Computed values

Within LDA, NaLiSe (F-43m) (-1.5% biaxial strain in the (001) plane) is found to have a volume of 21 Å³ per atom. Within PET-OMAD-S (machine-learned potential), rhombohedral CsRbClI (R3m) (remark: without LO-TO splitting) is found to have a highest zone-center phonon frequency of 102 cm⁻¹. hexagonal TiSe (titanium monoselenide) (P63/mmc) (lattice fixed to that of TiS) was studied in GGA-PBEsol, where its mean distance to the nearest neighbour equals 2.449 Å and its mean distance from the Se site to its 6 nearest neighbours equals 2.449 Å. hexagonal AlCd2InO5 (P63/mmc) was studied in SevenNet-0 (machine-learned potential), where its volume equals 14 Å³ per atom. Within WC, monoclinic Al4P3Sb (Cm) is found to have a volume of 23 Å³ per atom. MnTe (P63/mmc) (-1.5% biaxial strain in the (0001) plane) was studied in CHGNet 0.3.0 (machine-learned potential), where its energy relative to the unstrained cell equals 2.178 meV/atom and its mean in-plane stress, positive in tension equals -0.905 GPa. orthorhombic Ta2Nb2C2TeS (Pmm2) (+3% uniaxial deformation along [010]) was studied in GGA-PBE, where its density of states within about 0.2 eV of the Fermi level equals 0.284 states/eV per atom, its energy relative to the unstrained cell equals 10.62 meV/atom and its uniaxial stress, positive in tension equals 8.000 GPa. Al2ScInN4 (P2/m) was studied in r²SCAN, where its calculated band gap equals 2.3 eV. Within GGA-PBE, tetragonal Mg6CdZnO8 (P4/mmm) (-1% uniaxial deformation along [001]) (remark: doubtful) is found to have a hole mass (harmonic mean over directions) of 0.658 m_e. monoclinic Sc5AlN6 (C2/m) was studied in PET-OMat-S (machine-learned potential), where its bulk modulus equals 198 GPa. hexagonal CuAl3 (P63/mmc) was studied in PET-OMat-S (machine-learned potential), where its volume equals 15 Å³ per atom. Within GGA-PBEsol, TaRuNiCo (Pmmm) is found to have a volume of 13 Å³ per atom.